Calculated properties

amorphous InGaZnO4 (cooled at 270 K/ps), Ga atom (neighbours O at 1.85, 1.89, 1.95 and 2.03 Å; H at 1.74 Å; nearest metal Ga at 2.88 Å; 1.74 Å from the defect) at an O vacancy holding two H (charge 0; as two H on metals; the missing O was bonded to 2 In and 2 Ga; nearest metals Ga at 1.8 Å, In at 2.1 Å, Ga at 2.4 Å, In at 2.5 Å and In at 3.6 Å) by HSE06 ΔSCF on r2SCAN geometries (remark: not checked against measurements; a learned potential made the glass) => ΔBE(Ga 2p) relative to the Ga mean in the defect-free film 0.17 eV